compound  symmetry  case  method  result
Pb2CdZnO2S2  P3m1  -  HSEsol  calculated band gap Eg 2.75 eV
Bi2Sc2O  P4/mmm  at 8 GPa  DFT-LDA  calculated band gap Eg 0.00 eV
Sc3Ni4Zn2  C2/m  using the Sc3Pd4Zn2 cell parameters  r²SCAN  D(E) averaged from about 0.2 eV below to about 0.2 eV above EF 0.631 states/eV per atom; VRH shear modulus G 23.93 GPa; Hill Young's modulus EH 62.42 GPa; Poisson's ratio (Hill) 0.304; longitudinal acoustic velocity (polycrystalline average) 3.934 km/s; transverse sound velocity vt of the polycrystalline aggregate 2.088 km/s
LiIn2Te3I  Cm  -  r²SCAN  calculated band gap Eg 1.54 eV